Calculated properties

1. VMnCuO₄(010) surface (space group Cmcm): r2SCAN+U+rVV10 ionization energy 5.77 eV
2. AlTaO4 (space group C2/m), (001) surface: r²SCAN ionization energy 7.15 eV